First-principles data

We ran r2SCAN+rVV10 on W(110)/HfS2 monolayer (remark: the sheet didn't stay whole) and found that its unrelaxed work of separation W_sep is 2.38 J/m2, its monolayer–substrate separation is 2.05 Å, its WF of the contact is 4.94 eV and its vacuum-level shift ΔE_vac upon sheet adsorption is -0.110 eV.
We ran r2SCAN+rVV10 with HSE06 band edges on Na(111) [Im-3m] on a MoSe2(0001) [P63/mmc] substrate (remark: this method failed a lab check: a barrier's change between two metals on one substrate) and found that its ΦBn is 0.377 eV and its ΦBp is 1.02 eV.
We ran DFT (r2SCAN) on TiMoP (space group No. 189) and found that its enthalpy of formation is -0.99 eV atom⁻¹.
We ran r2SCAN+rVV10 on I41/a BaWO4(001) on F-43m BAs(110) and found that its separation work is 0.454 J/m2, its closest atomic contact across the interface is 1.45 Å and its interface dipole potential is -1.05 eV.
We ran r2SCAN+rVV10 with HSE06 band edges on the Pb3O4(100) [Pbam]/SiC2N4(110) [Pn-3m] heterointerface and found that its Ev(film) - Ev(substrate) is 0.644 eV and its Ec(film) - Ec(substrate) is -3.18 eV.
When P63/mmc NbSe2(0001) on F-43m SiC(110) is calculated with r2SCAN+rVV10, the closest atomic contact across the interface is 2.47 Å and the interface dipole potential is 0.315 eV.
When the CaSnO3(010) [Pnma]/Cu3TaS4(100) [P-43m] heterointerface, coincidence cell 2 is calculated with r2SCAN+rVV10 with HSE06 band edges, the Ev(film) - Ev(substrate) is -0.685 eV and the Ec(film) - Ec(substrate) is 0.676 eV.
When the Zr/CdS(10-10) contact is calculated with DFT (r2SCAN), the interface energy is -1.79 J/m2.